{"formula": "SrPtCu4", "sg": "#187", "case": "Ca_Sr, site fraction 1/6", "xc": "GGA-PBEsol", "cell length a [Å]": 5.164, "lattice parameter c [Å]": 4.091, "⟨d⟩ from the doped site to its 18 NNs [Å]": 3.164, "volume change per atom [%]": -0.786}
{"formula": "Bi2InSbTe6", "sg": "#44", "xc": "GGA-PBEsol", "cell length a [Å]": 4.422, "unit-cell parameter b [Å]": 6.337, "lattice parameter c [Å]": 22.46, "crystal density [g/cm3]": 7.493, "avg. NN distance rNN [Å]": 3.087, "minimum distance between any two atoms [Å]": 3.021}
{"formula": "SrSnS2", "sg": "Cm", "case": "Ba substituting for Sr, 12.5% Ba", "xc": "r²SCAN", "cell length a [Å]": 6.036, "unit-cell parameter b [Å]": 5.976, "lattice parameter c [Å]": 6.040, "⟨d⟩ from the doped site to its 6 NNs [Å]": 3.118, "volume change per atom [%]": 1.132}
{"formula": "PtIrCu2Al6", "sg": "Cm", "xc": "GGA-PBEsol", "cell length a [Å]": 7.173, "unit-cell parameter b [Å]": 4.142, "lattice parameter c [Å]": 10.19, "crystal density [g/cm3]": 7.420, "avg. NN distance rNN [Å]": 2.487, "mean Ir–neighbor distance (11 nearest neighbors) [Å]": 2.654}